{"formula": "AuZnIn", "sg": "F-43m, no. 216", "xc": "PBEsol", "Debye temperature from elastic wave velocities [K]": 143.7}
{"formula": "MgLiAgTiSe4", "sg": "I-4", "xc": "SOGGA", "Debye temperature from elastic wave velocities [K]": 165.5}
{"formula": "Rb2In2SiGe3O12", "sg": "P1, no. 1", "xc": "PBEsol", "Debye temperature from elastic wave velocities [K]": 416.7}
{"formula": "VRh2Ga", "sg": "P4/mmm, no. 123", "xc": "PBEsol", "Debye temperature from elastic wave velocities [K]": 456.4}
{"formula": "Sn2AuI7", "sg": "P-1, no. 2", "xc": "PBEsol", "Debye temperature from elastic wave velocities [K]": 119.5}
{"formula": "LaZnGa2", "sg": "P4/mmm, no. 123", "xc": "HSE06", "Debye temperature from elastic wave velocities [K]": 300.8}
{"formula": "ScZnAlO4", "sg": "Imma, no. 74", "xc": "PBEsol", "Debye temperature from elastic wave velocities [K]": 659.9}
{"formula": "CsRbLi2S2", "sg": "P4mm, no. 99", "xc": "PBEsol", "Debye temperature from elastic wave velocities [K]": 239.4}
{"formula": "Mg5ZnTe3Se3", "sg": "R3, no. 146", "xc": "PBEsol", "Debye temperature from elastic wave velocities [K]": 206.6}
{"formula": "Mg3WN3", "sg": "Cmcm", "xc": "PBEsol", "Debye temperature from elastic wave velocities [K]": 559.9}
{"formula": "Cd4HgTe5", "sg": "I-4, no. 82", "xc": "PBEsol", "Debye temperature from elastic wave velocities [K]": 155.1}
{"formula": "Cu2HgI4", "sg": "P-42m, no. 111", "xc": "PBEsol", "Debye temperature from elastic wave velocities [K]": 134.3}